First-principles data

Calculations on the (100) surface of LaNiRuGe2 (I-4m2) (12.2 Å film) with LDA yield a work function of 4.0 eV.
Calculations on Co substituting for Pt (8-fold site) in Pt2AuZn7 (P3m1) (1 in 6) with r²SCAN+rVV10 yield a density of states within about 0.4 eV of the Fermi level of 0.342 states/eV per atom.
With r2SCAN, we obtain for Pb4SnSe4Te (11-20) (R-3m) (4.3 Å film) an ionization energy of 4.8 eV.
With HSE06, we obtain for IrPt4Pd3 (1 0 0) (I4/mmm) (3.9 Å film) (remark: doubtful: it includes the strain energy of another functional's geometry) a surface energy of 2.0 J/m².
Calculations on the point defect Pb_V in corundum-type vanadium(III) oxide (R-3c) (1 in 16) with r2SCAN (remark: doubtful: two programs disagree under PBEsol) yield a net spin moment of the cell of 29 μB.
Calculations on an ultrathin sheet of W2S2SeTe (Cm) (2 layers) with r²SCAN+D3(BJ) (remark: doubtful) yield an ionization energy of 5.9 eV.
Calculations on the point defect Pd_Ni in nickel carbide (Ni3C) (P6_322) (1 in 18) with r2SCAN yield a substitution energy of 0.5 eV.
Calculations on an ultrathin sheet of Hf2SnS5Se (Cm) (2 layers) with LDA yield a calculated smallest direct gap of 1.009 eV.
Calculations on GaAl2AsSb2 (0 1 0) (Cm) (8.5 Å film) with PBEsol yield an ionization energy of 4.9 eV.
With optB86b-vdW, we obtain for RbTlI2 (R3m) a calculated widest gap near the Fermi level of 2.835 eV and a calculated gap between filled and empty levels of 2.835 eV.
With PBEsol, we obtain for Sc4GaAlN2 (P-6m2) a lowest optical phonon at the zone centre (negative if imaginary) of 83.17 cm⁻¹.
With PBEsol+U, we obtain for ZnCdTaN3 (C2/m) (remark: doubtful: it includes the strain energy of another functional's geometry) an energy of mixing from Cd2TaN3 and Zn2TaN3 in the C2/m structure of 18.25 meV/atom.